Simulation summary

| compound | space group | method | remark | result | observed |
|---|---|---|---|---|---|
| Mn<sub>3</sub>Ni<sub>5</sub> | #65 | r²SCAN | - | largest atomic magnetic moment 3.59 μ_B; magnetization 0.75 T; magnitude of the spin polarization at the Fermi level 52 %; FM stabilisation energy against the most favourable competing order -23 meV per magnetic atom | - |
| Al<sub>2</sub>VSe<sub>2</sub>S<sub>2</sub> | #164 | r²SCAN+rVV10 | - | largest atomic magnetic moment 2.34 μ_B; magnetization 0.00 T; FM stabilisation energy against the most favourable competing order -107 meV per magnetic atom | - |
| CsCa<sub>2</sub> | #194 | r²SCAN | the magnetic order is undecided | largest atomic magnetic moment 0.05 μ_B; magnetization 0.00 T; magnitude of the spin polarization at the Fermi level 4 % | - |
| LiPd<sub>4</sub>O<sub>5</sub> | #47 | r²SCAN | the magnetic order is undecided | largest atomic magnetic moment 0.12 μ_B; magnetization 0.03 T; magnitude of the spin polarization at the Fermi level 20 %; FM stabilisation energy against the most favourable competing order 2.3 meV per magnetic atom | - |
| FeCo<sub>3</sub> | #194 | r²SCAN | - | largest atomic magnetic moment 2.94 μ_B; magnetization 2.17 T; magnitude of the spin polarization at the Fermi level 78 %; FM stabilisation energy against the most favourable competing order 127 meV per magnetic atom | - |
| KFeS<sub>2</sub> | #14 | r²SCAN | - | largest atomic magnetic moment 3.32 μ_B; magnetization 0.00 T; FM stabilisation energy against the most favourable competing order -564.4 meV per magnetic atom | KFeS2 (C2/c): ordered moment 2.43 μB (for Fe, moment 13 deg from chain axis) |
| NdCrS<sub>3</sub> | #14 | r²SCAN | 4f moments left out | largest atomic magnetic moment 2.62 μ_B; magnetization 0.00 T; FM stabilisation energy against the most favourable competing order -59.2 meV per magnetic atom | - |
| Tm9Cr3Sb4O28 | P2 | r²SCAN+U | 4f moments left out; the magnetic order is undecided | largest atomic magnetic moment 2.43 μ_B; magnetization 0.20 T; FM stabilisation energy against the most favourable competing order 0.0 meV per magnetic atom | - |
| MnPtO<sub>4</sub> | #10 | r²SCAN | - | largest atomic magnetic moment 2.46 μ_B; magnetization 0.00 T; FM stabilisation energy against the most favourable competing order -19 meV per magnetic atom | - |
| C14 TaMn<sub>2</sub> | - | r²SCAN | - | largest atomic magnetic moment 2.76 μ_B; magnetization 0.00 T; magnitude of the spin polarization at the Fermi level 0.00 %; FM stabilisation energy against the most favourable competing order -90 meV per magnetic atom | - |
| NaMoO<sub>2</sub> | #166 | r²SCAN+U | - | largest atomic magnetic moment 1.76 μ_B; magnetization 0.00 T; FM stabilisation energy against the most favourable competing order -121 meV per magnetic atom | - |
| TiV<sub>2</sub>W | #225 | r²SCAN | - | largest atomic magnetic moment 1.05 μ_B; magnetization 0.54 T; magnitude of the spin polarization at the Fermi level 42 %; FM stabilisation energy against the most favourable competing order 23 meV per magnetic atom | - |
| Mg19CoO20 | P4/mmm | r²SCAN+U | - | largest atomic magnetic moment 2.58 μ_B; magnetization 0.00 T; FM stabilisation energy against the most favourable competing order -61 meV per magnetic atom | - |
| Cr<sub>5</sub>O<sub>12</sub> | #198 | r²SCAN+U | - | largest atomic magnetic moment 2.28 μ_B; magnetization 0.00 T; FM stabilisation energy against the most favourable competing order -12 meV per magnetic atom | - |
| Gd<sub>2</sub>GeO<sub>5</sub> | #14 | r²SCAN | the magnetic order is undecided | largest atomic magnetic moment 6.86 μ_B; magnetization 0.00 T; FM stabilisation energy against the most favourable competing order -2 meV per magnetic atom | - |
| MgCo2O4 | P4122 | r²SCAN | - | largest atomic magnetic moment 2.70 μ_B; magnetization 0.00 T; FM stabilisation energy against the most favourable competing order -20 meV per magnetic atom | - |
| LaPrFeN<sub>2</sub> | #62 | r²SCAN | 4f moments left out | largest atomic magnetic moment 2.39 μ_B; magnetization 0.32 T; magnitude of the spin polarization at the Fermi level 29 %; FM stabilisation energy against the most favourable competing order 5 meV per magnetic atom | - |
| TaAu | #129 | r²SCAN | the magnetic order is undecided | largest atomic magnetic moment 0.28 μ_B; magnetization 0.00 T; magnitude of the spin polarization at the Fermi level 0.00 %; FM stabilisation energy against the most favourable competing order -1 meV per magnetic atom | - |
| YMn2H | C2/m | r²SCAN | - | largest atomic magnetic moment 4.04 μ_B; magnetization 0.00 T; magnitude of the spin polarization at the Fermi level 0.00 %; FM stabilisation energy against the most favourable competing order -195 meV per magnetic atom | - |
| K<sub>2</sub>NiF<sub>5</sub> | #19 | r²SCAN+U | the magnetic order is undecided | largest atomic magnetic moment 0.94 μ_B; magnetization 0.00 T; FM stabilisation energy against the most favourable competing order 0.0 meV per magnetic atom | - |
| NbSi<sub>2</sub>N<sub>4</sub> | #160 | r²SCAN | the magnetic order is undecided | largest atomic magnetic moment 0.40 μ_B; magnetization 0.15 T; magnitude of the spin polarization at the Fermi level 59 %; FM stabilisation energy against the most favourable competing order 2 meV per magnetic atom | - |
| Cu<sub>2</sub>AuVSe<sub>4</sub> | #164 | r²SCAN | the magnetic order is undecided | largest atomic magnetic moment 1.76 μ_B; magnetization 0.12 T; magnitude of the spin polarization at the Fermi level 33 %; FM stabilisation energy against the most favourable competing order 2 meV per magnetic atom | - |
| VS | Cmcm | r²SCAN+rVV10 | - | largest atomic magnetic moment 2.27 μ_B; magnetization 0.00 T; FM stabilisation energy against the most favourable competing order -308 meV per magnetic atom | - |
| Ac2CuO4 | I4/mmm | r²SCAN+U | - | largest atomic magnetic moment 0.60 μ_B; magnetization 0.00 T; FM stabilisation energy against the most favourable competing order -180 meV per magnetic atom | - |
| Ni<sub>5</sub>Ti<sub>3</sub>O<sub>12</sub> | #146 | r²SCAN+U | the magnetic order is undecided | largest atomic magnetic moment 1.69 μ_B; magnetization 0.24 T; FM stabilisation energy against the most favourable competing order 0.0 meV per magnetic atom | - |
| FePt<sub>3</sub>O<sub>6</sub> | #65 | r²SCAN+U | - | largest atomic magnetic moment 3.54 μ_B; magnetization 0.00 T; FM stabilisation energy against the most favourable competing order -4 meV per magnetic atom | - |
| Cu<sub>3</sub>GeO<sub>4</sub> | #12 | r²SCAN | the magnetic order is undecided | largest atomic magnetic moment 0.65 μ_B; magnetization 0.13 T; FM stabilisation energy against the most favourable competing order 0.0 meV per magnetic atom | - |
| BiCu<sub>2</sub>O<sub>4</sub> | #74 | r²SCAN+U | the magnetic order is undecided | largest atomic magnetic moment 0.67 μ_B; magnetization 0.13 T; magnitude of the spin polarization at the Fermi level 74 %; FM stabilisation energy against the most favourable competing order 1 meV per magnetic atom | - |
| Mn<sub>2</sub>HTe | #4 | r²SCAN | - | largest atomic magnetic moment 3.26 μ_B; magnetization 0.00 T; magnitude of the spin polarization at the Fermi level 0.00 %; FM stabilisation energy against the most favourable competing order -103 meV per magnetic atom | - |
| CoMn<sub>5</sub>S<sub>4</sub> | #25 | r²SCAN | the magnetic order is undecided | largest atomic magnetic moment 4.15 μ_B; magnetization 0.50 T; magnitude of the spin polarization at the Fermi level 18 %; FM stabilisation energy against the most favourable competing order -103 meV per magnetic atom | - |
| Sr<sub>3</sub>Ca<sub>2</sub>Ge | #213 | r²SCAN | the magnetic order is undecided | largest atomic magnetic moment 0.16 μ_B; magnetization 0.05 T; magnitude of the spin polarization at the Fermi level 59 % | - |
| CuZnTa<sub>2</sub>O<sub>7</sub> | #7 | r²SCAN+U | - | largest atomic magnetic moment 0.69 μ_B; magnetization 0.00 T; FM stabilisation energy against the most favourable competing order -0.7 meV per magnetic atom | - |